DFT-LDA run on YTh3N4 (Pm-3m, cubic) finished: volume = 16.1 Å³ per atom
DFT (PBEsol) run on ordered Sc0.6Al0.4N (C2/m, monoclinic), neutral Al-on-Sc antisite defect (site 1 of 2), 30-atom cell, from the pure elements finished: formation energy = 1.63 eV
DFT-LDA run on wurtzite SnC finished: volume = 15.4 Å³ per atom
SevenNet-0 (machine-learned potential) run on ordered Ga0.2Al0.8N (C2/m, monoclinic) finished: formation energy = -1.06 eV per atom
PBEsol+D3(BJ) run on BiSbSeTe2 (C2/m, monoclinic), nanosheet, 1 layer finished: ionization energy = 5.13 eV
DFT (PBE) run on PdNi (Pmmn), (001) surface, 16.2 Å film finished: magnetic moment = 0.56 μB per atom
PBE+D3(BJ) run on InGaSe2 (R3m), sheet, 3 layers finished: computed smallest direct gap = 0.849 eV
DFT (PBE) run on CoRh(110) surface (P4/mmm, tetragonal), 3.8 Å film (remark: doubtful) finished: surface energy = 2.33 J/m²
PET-OMAD-S (machine-learned potential) run on Nb2AlC MAX phase (P6_3/mmc, hexagonal), neutral Al-on-C antisite defect, under -0.75% of biaxial strain in the (0001) plane (on the ordered crystal's own axes), 32-atom cell, from the pure elements finished: formation energy = 5.61 eV
r²SCAN+D4 run on BiSb3Se3Te3 (Cm, monoclinic), nanosheet, 1 layer finished: electron affinity = 4.65 eV
DFT (PBE) run on Y2CdZrO6 (P21/c), (001) surface, 8.6 Å film finished: mean distance to the nearest neighbour = 2.110 Å, distance between the film's outermost nuclei = 7.385 Å, shortest distance between two atoms = 1.934 Å
DFT-LDA run on ordered Ga0.75Al0.25As(11-20) surface (P3m1, trigonal), 10.0 Å film finished: electron affinity = 4.01 eV